Calculated properties

We ran DFT-r2SCAN on an O atom (bonded to 2 Ga and 1 Zn; 3.08 Å from the defect) at interstitial H (charge -1; as a hydroxyl; nearest metals Zn at 2.3 Å, Zn at 2.4 Å, Ga at 2.7 Å, Zn at 2.9 Å and Ga at 3.0 Å) in amorphous phase of In-Ga-Zn-O with 2:1:3 cation stoichiometry (remark: not checked against measurements; a learned potential made the glass; it may ionize in a larger cell; metals trap two of the electrons, and in HSE06 such forms are almost never as stable as charge +1; without the cell's charged background, about 0.2 eV higher per unit of positive charge; with the core hole its sign may differ) and found that its initial-state O 1s core-level shift (CLS) from the mean O binding energy in the defect-free film is 0.40 eV and its ΔEB(O 1s, initial state) with respect to the same site in the defect-free cell is 0.06 eV. We ran r2SCAN+rVV10 on a C atom (bonded to 3 H and C) of intact adsorbed BuNH2 on bare W(110) (coverage 0.88 per nm²) and found that its d_min(C–H) is 1.09 Å, its longest C-H bond distance is 1.10 Å, its r(C-C) is 1.52 Å and its height above the topmost non-hydrogen atom of the adsorbate-free surface is 4.0 Å. We ran r2SCAN on HSE06 geometries on the complex formed by a substitutional fluorine impurity at the carbon site and a substitutional boron impurity at the silicon site (FC–BSi) in 4H-SiC (4H polytype, charge +1, spin 1/2, on the hexagonal site of Si and the quasi-cubic site of C, about C1 symmetry, nucleus: Si with 1 F at 1.83 Å and 3 C at 1.83 to 1.85 Å, 3.47 Å from the atom with the most spin) (remark: this charge is never the stable one) and found that its N↑ − N↓ in the atom's Voronoi cell is 0.035 electrons. We ran DFT-r2SCAN on cadmium diffusing by the vacancy mechanism in NbN (P-6m2, hexagonal) (on N's site, paired with a vacancy of N) (remark: not checked against measurements; an upper bound; a structure wasn't relaxed in its final electronic state; activation energies built on it missed their lab check) and found that its barrier to migration parallel to the (001) plane is 3.06 eV, its upper bound on the migration barrier for three-dimensional diffusion is 4.28 eV and its maximum saddle-point energy of the dopant-moving jumps, with the lowest dopant–vacancy pair as zero is 1.19 eV. When an O atom (bonded to 3 Ga at 1.83 to 2.04 Å) in amorphous Ga-Zn oxide (Ga:Zn = 5:1) (defect-free, quenched sample 7) is calculated with HSE06 on r2SCAN geometries (remark: such values missed their lab check; a learned potential made the glass), the ¹⁷O C_Q is 7.03 MHz. We ran DD-PBE0 on HSE06 geometries on the complex formed by a substitutional phosphorus impurity at the silicon site and a substitutional magnesium impurity at the silicon site (PSi–MgSi) in beta-Si3N4 (charge 0, spin 1/2, about C1 symmetry, nucleus: N with 3 Si at 1.73 to 1.75 Å, 2.75 Å from the atom with the most spin) and found that its isotropic part of the nitrogen-14 hyperfine tensor is 2.80 MHz, its dipolar hyperfine coupling T of ¹⁴N (A∥ = A_iso + 2T) is 1.71 MHz, its ¹⁴N quadrupole coupling constant e²qQ/h is -2.32 MHz and its N↑ − N↓ in the atom's Voronoi cell is 0.026 electrons. We ran DFT-r2SCAN on indium diffusing by the vacancy mechanism in Ru2Al3 (I4/mmm, tetragonal) (on Ru's site, paired with a vacancy of Ru) (remark: not checked against measurements) and found that its solute–vacancy binding energy (positive = attractive) is 0.36 eV. We ran binary-encounter-Bethe (BEB) theory on G0W0 levels//ωB97X-D3(BJ) on gaseous Rh(NH3) (name: amminerhodium) (remark: not checked against measurements) and found that its ⟨σ_ion v⟩ for Maxwellian electrons at kT_e = 2 eV is 3.4e-15 m³/s, its ⟨σ_ion v⟩ for Maxwellian electrons at kT_e = 3 eV is 1.3e-14 m³/s, its ⟨σ_ion v⟩ for Maxwellian electrons at kT_e = 5 eV is 4.7e-14 m³/s and its ⟨σ_ion v⟩ for Maxwellian electrons at kT_e = 10 eV is 1.5e-13 m³/s. When a shorted FeCAP made of (001)-oriented Pca21 Hf0.5Zr0.5O2 and (111)-oriented, titanium-terminated TiN electrodes (8 cation planes thick, ordered alloy, rock-salt TiN strained to fit the film, abrupt single-domain model, polarization counted from cubic fluorite, with 1/2 F added for each outermost cation at its top interface) is calculated with PBEsol on r2SCAN+rVV10 geometries (remark: not checked against measurements; sensitive to spin), the ΔΦBn (mean of top and bottom interfaces, up minus down polarization) is 0.28 eV. When the complex formed by an interstitial hydrogen atom and a substitutional gallium impurity at the silicon site (H_i–Ga_Si) in alpha-quartz SiO2 (in its lowest form at each charge) is calculated with DFT-HSE06 (remark: the pair may not be bound; not checked against measurements), the defect level E(0/-2) − Ev, hydrostatic strain with ΔV/V₀ = -1.5% is 6.507 eV, the defect level E(0/-2) − Ev, hydrostatic strain with ΔV/V₀ = +1.5% is 6.468 eV, the (0/-2) charge transition level above the VBM at -2% biaxial strain in the (001) plane is 6.541 eV, the (0/-2) charge transition level above the VBM at +2% biaxial strain in the (001) plane is 6.416 eV, the CTL (0/-2) from the valence band edge at -1% strain, [100] uniaxial loading, most favourable orientation is 6.509 eV and the CTL (0/-2) from the valence band edge at +1% strain, [100] uniaxial loading, most favourable orientation is 6.465 eV. When Mn on La's site in hexagonal La2O3 (P-3m1) (charge +1, spin 3/2, about Cs symmetry, nucleus: O with 1 Mn at 1.79 Å and 3 La at 2.55 to 2.70 Å, 1.79 Å from the atom with the most spin, mean of 2 alike) is calculated with DFT-HSE06 (remark: this charge is never the stable one), the ¹⁷O principal hyperfine coupling constant (smallest in magnitude) is 10.1 MHz, the principal component of A(¹⁷O) with the second-largest magnitude is -10.3 MHz, the ¹⁷O HFC principal value Aii (greatest in magnitude) is -14.0 MHz and the core-polarization contribution to the ¹⁷O isotropic hyperfine coupling constant is 1.77 MHz. When a Ti atom (in C6H14O2Ti; bonded to 2 O, and to 3 O of the surface) of the adsorbed product of the step O-H* + O-Ti(OiPr)3* → (O)2Ti(OiPr)2* + iPrOH (earlier: Ti(OiPr)4 binds at O-H and loses OiPr as iPrOH) on (-111)-oriented monoclinic HfO2 after surface hydroxylation (2.3 × 10¹⁴ terminal and 2.3 × 10¹⁴ bridging OH groups/cm²) (coverage 0.76 per nm²) is calculated with HSE06 ΔSCF on r2SCAN+rVV10 geometries (remark: its lab check passed, but had no case like this; its calibration, in a metal, may not carry over; the product may have lower forms; less sure for a transition metal in a compound), the Ti 2p3/2 BE (vs. E_vac of the adsorbate-free surface, one-point calibration to experiment) is 462.36 eV.